{"compound": "ordered Sn0.25Ge0.75 (100)", "space_group": "#5", "system": "H-terminated 16.7 Å slab", "method": "DFT-HSE06", "remark": "doubtful: it includes the strain energy of another functional's geometry", "excess energy per unit surface area vs. the bulk and free H2 molecules [J m-2]": 0.325}
{"compound": "SnGe2", "space_group": "I41/amd", "system": "(001) surface, 18.0 Å film, hydrogen-capped", "method": "r2SCAN+D3(BJ)+SOC", "remark": "doubtful: it includes the strain energy of another functional's geometry", "excess energy per unit surface area vs. the bulk and free H2 molecules [J m-2]": 0.585}
{"compound": "silicon (Si)", "space_group": "#11", "system": "(010) surface plane, H-terminated 7.7 Å slab", "method": "PET-MAD-S 1.6 (machine-learned potential)", "excess energy per unit surface area vs. the bulk and free H2 molecules [J m-2]": 0.184}